First-principles data

Task: estimate the GGA-PBEsol result for TaSbO5 in Amm2.
Answer: orientationally averaged effective hole mass (harmonic average) 1.937 m₀

Task: estimate the WC result for C$_{2}$GaNb in #186 (+3% equibiaxial strain in (11$\bar{2}$0), other strain components zero) (remark: doubtful: the gap is so narrow that the bands may be inverted).
Answer: orientationally averaged effective hole mass (harmonic average) 0.719 m₀

Q: What does DFT-LDA give for HfO$_{2}$ in #60 (remark: doubtful)?
A: The orientationally averaged effective hole mass (harmonic average) is 1.842 m₀.

Task: estimate the r2SCAN+D3(BJ) result for Ga3AlN4 in R-3m (remark: doubtful).
Answer: orientationally averaged effective hole mass (harmonic average) 0.714 m₀

Task: estimate the GGA-PBE result for BaBiNaO$_{6}$Zr in #216 (remark: doubtful).
Answer: orientationally averaged effective hole mass (harmonic average) 1.484 m₀

Task: estimate the r2SCAN meta-GGA result for TiSiO4 in P-3m1.
Answer: orientationally averaged effective hole mass (harmonic average) 1.176 m₀

Q: What does GGA-PBEsol give for Al$_{2}$N$_{5}$Sc$_{3}$ in #12?
A: The orientationally averaged effective hole mass (harmonic average) is 0.419 m₀.

Task: estimate the DFT-LDA result for scheelite-type O$_{4}$TcTl.
Answer: orientationally averaged effective hole mass (harmonic average) 0.860 m₀, shear modulus (VRH average) 11.93 GPa, E$_{VRH}$ 32.56 GPa, stiffness matrix element C11 54.31 GPa and stiffness matrix element C12 41.32 GPa

Task: estimate the revPBE result for AlGaN$_{3}$Sc in #107 (-2% isotropic strain within the (001) plane).
Answer: orientationally averaged effective hole mass (harmonic average) 0.314 m₀, ΔE vs. the undeformed cell 9.930 meV/atom and mean in-plane stress (negative in compression) -7.791 GPa

Task: estimate the PBE+D3(BJ) result for GaIn$_{3}$S$_{2}$Se$_{2}$ in #156 (+1.5% isotropic strain within the (0001) plane).
Answer: orientationally averaged effective hole mass (harmonic average) 0.136 m₀, ΔE vs. the undeformed cell 3.103 meV/atom and mean in-plane stress (negative in compression) 1.256 GPa

Task: estimate the MS2 result for AlBN$_{2}$ in #187 (remark: doubtful).
Answer: orientationally averaged effective hole mass (harmonic average) 1.908 m₀

Q: What does GGA-PBE give for Mg$_{5}$S$_{4}$Se in #160?
A: The orientationally averaged effective hole mass (harmonic average) is 0.715 m₀.

Q: What does PBE+D3(BJ) give for MgZn3S3Te in P3m1?
A: The orientationally averaged effective hole mass (harmonic average) is 0.289 m₀.

Q: What does PBE+D3 give for InGa2N3 in Cm (remark: doubtful)?
A: The orientationally averaged effective hole mass (harmonic average) is 0.257 m₀.

Task: estimate the PW91 result for Cd$_{3}$Se$_{4}$Zn in #156 (+3% [11$\bar{2}$0] uniaxial strain).
Answer: orientationally averaged effective hole mass (harmonic average) 0.196 m₀

Task: estimate the GFN1-xTB (tight binding) result for ZrTi3O8 in C222 (-1.5% uniaxial strain along [001]) (remark: doubtful).
Answer: orientationally averaged effective hole mass (harmonic average) 3.703 m₀

Task: estimate the GGA-PBEsol result for Cd$_{4}$SSe$_{2}$Te in #111.
Answer: orientationally averaged effective hole mass (harmonic average) 0.150 m₀, shear modulus (VRH average) 15.26 GPa, E$_{VRH}$ 41.65 GPa, stiffness matrix element C11 63.37 GPa and stiffness matrix element C12 45.21 GPa

Q: What does r2SCAN+D3(BJ) give for Ga5Al3Se8 in P3m1 (-2% biaxial strain in the (0001) plane)?
A: The orientationally averaged effective hole mass (harmonic average) is 0.463 m₀, the ΔE vs. the undeformed cell is 8.097 meV/atom and the mean in-plane stress (negative in compression) is -2.719 GPa.

Q: What does SCAN give for hexagonal BN (remark: doubtful)?
A: The orientationally averaged effective hole mass (harmonic average) is 0.951 m₀.

Task: estimate the GGA-PBEsol result for Li$_{2}$O$_{6}$TeZr in #146 (remark: doubtful).
Answer: orientationally averaged effective hole mass (harmonic average) 2.568 m₀

Task: estimate the r2SCAN+rVV10 result for Sc3InAlN5 in R3m.
Answer: orientationally averaged effective hole mass (harmonic average) 0.626 m₀

Q: What does DFT-LDA give for Cu$_{2}$GaO$_{4}$Sc in #44 (remark: doubtful)?
A: The orientationally averaged effective hole mass (harmonic average) is 3.401 m₀.

Q: What does r2SCAN+rVV10 give for Al$_{2}$BInN$_{4}$ in #8 (remark: doubtful)?
A: The orientationally averaged effective hole mass (harmonic average) is 0.833 m₀.

Task: estimate the r2SCAN meta-GGA result for a sheet of S$_{4}$SbSnY (in the unit cell of ScSnSbS$_{4}$).
Answer: orientationally averaged effective hole mass (harmonic average) 0.351 m₀

Task: estimate the GGA-PBE result for GeN$_{4}$Si$_{2}$ in #11 ([100]–[010] shear strain: +1.2%).
Answer: orientationally averaged effective hole mass (harmonic average) 1.151 m₀, ΔE vs. the undeformed cell 0.415 meV/atom and shear stress component 0.977 GPa

Task: estimate the GGA-PBE result for CdP in #61.
Answer: orientationally averaged effective hole mass (harmonic average) 0.369 m₀

Task: estimate the GGA-PBE result for Li$_{2}$NbO$_{6}$Ta in #148.
Answer: orientationally averaged effective hole mass (harmonic average) 1.725 m₀

Task: estimate the DFT-LDA result for O$_{9}$Pb$_{3}$Ti$_{2}$Zr in #6 (remark: doubtful).
Answer: orientationally averaged effective hole mass (harmonic average) 0.492 m₀

Q: What does DFT-LDA give for Se in #152?
A: The orientationally averaged effective hole mass (harmonic average) is 0.223 m₀.
When it is measured, the hole mass is 1.4 m_e (trigonal, density-of-states).

Q: What does GGA-PBE give for GaAl2N3 in Cm?
A: The orientationally averaged effective hole mass (harmonic average) is 0.629 m₀.

Task: estimate the PBE+D3(BJ)+U result for O$_{2}$SnZn in #25 (remark: doubtful).
Answer: orientationally averaged effective hole mass (harmonic average) 1.422 m₀

Task: estimate the DFT-LDA result for rocksalt CaTe (pressure: 0.5 GPa).
Answer: orientationally averaged effective hole mass (harmonic average) 0.301 m₀